PBEsol predicts that Al2O3: α-Al2O3 with 1 Mg and 2 H added, and 1 Al removed, in charge state +1, structure ff8786 has an energy relative to the initial configuration of -0.43 eV.